First-principles data

According to r2SCAN+rVV10, the N2O adsorption complex on clean Ni(111) (non-dissociative adsorption, θ = 1.20 nm⁻²) (remark: at best metastable, as a reacted form is lower in r2SCAN+rVV10) has an E_def,surf of 0.24 eV, an adsorbate distortion energy of 4.07 eV, an adsorbate-surface interaction energy relative to the deformed fragments of -5.22 eV, a nonlocal vdW term of the adsorption energy of -0.28 eV, a zero-point energy change upon adsorption (ΔZPE) of -0.03 eV and a maximum adsorbate vibrational wavenumber (harmonic approximation) of 1092 cm⁻¹. According to HSE06-D3(BJ)//r2SCAN+rVV10, the etch step (*N)3SiF + CH3F(g) → (*N)2SiF2 + *N(CH3) (CH3F breaking the Si-N back bond) on amorphous Si3N4 surface with 4.3 F/nm² and 4.3 NH/nm² (reacting Si: initial d(Si-F) = 1.58 Å, d(Si-N) = 1.73, 1.77, 1.80 Å, 1.80 Å bond broken, 1.16 nm² supercell) (remark: r2SCAN+rVV10 missed its lab check on barriers; a lower path may exist; a structure isn't fully relaxed; its edge-sharing tetrahedra may be unusually reactive; one patch of a glass that a learned potential made; one site of one small amorphous model; the surface is metastable, as it has a lower form) has a reaction barrier measured from the adsorbed initial state of 2.52 eV, a transition-state energy minus the sum of the isolated reactant energies of 2.13 eV, a reverse barrier of 3.24 eV and an Ea,overall (largest value of later-state energy minus earlier-state energy) of 2.52 eV.